DFT results

crystal  space group  functional  result
orthorhombic LaSc2Zr  Pmmm, #47  r2SCAN meta-GGA  interband ε2 (3 eV) 14; interband ε2 (5 eV) 4.4
Sc5ZrPd6  Immm  r2SCAN meta-GGA  interband ε2 (0.5 eV) 26; interband ε2 (0.75 eV) 11; interband ε2 (1 eV) 14; interband ε2 (1.25 eV) 14; interband ε2 (1.5 eV) 9.3; interband ε2 (2 eV) 5.6
tetragonal ordered LaCoSn0.5Si0.5  P4mm, #99  r2SCAN meta-GGA  interband ε2 (3 eV) 12; interband ε2 (5 eV) 11
monoclinic La3CTe2  C2/c, #15  r²SCAN+rVV10  interband ε2 (3 eV) 7.3; interband ε2 (5 eV) 9.0